NbRu5Al4 (space group P4/mmm) | PBEsol | mean density of states in a window of roughly ±0.2 eV centred on EF: 0.620 states/eV per atom | isotropic shear modulus μ (Hill approximation): 112.7 GPa | modulus of elasticity (Hill average): 289.5 GPa | elastic constant C11: 360.2 GPa | elastic constant C12: 150.7 GPa | elastic constant C13: 155.5 GPa